a mean-field microkinetic model on r2SCAN+rVV10//rev-vdW-DF2 (worse than guessing on published processes) run on thermal atomic layer deposition of nickel on Ni(111) from bis(cyclopentadienyl)nickel and then H2O, doses: 10 Pa for 2 s then 100 Pa for 10 s, with 5 s purges (remark: this model missed its lab check; the model has no sink for the precursor's carbon, so any that stays limits growth; no growth of Ni, with solid C favoured; that may be false, as this functional puts deposition too far uphill) finished: net Ni growth per cycle (100 °C) = 0.00 atoms/nm², net Ni growth per cycle (200 °C) = 0.00 atoms/nm²
a mean-field microkinetic model on rev-vdW-DF2 (worse than guessing on published processes) run on thermal atomic layer deposition of NiSi from NiCl2 followed by SiH2I2 on the mixed Ni/Si-terminated NiSi(111) surface, doses: 10 Pa for 2 s then 100 Pa for 10 s, with 5 s purges (remark: this model missed its lab check; growth may be false or begin too cold, as the functionals may put it too far downhill; growth from the precursor alone may be false; some by-products' volatility is assumed; by-products leave only because the model's crowding weakens their binding; unlimited, CVD-like growth from an endless supply of gas, off the film's composition) finished: net Ni growth per cycle (400 °C) = 16 atoms/nm², net Si growth per cycle (400 °C) = 4.3 atoms/nm²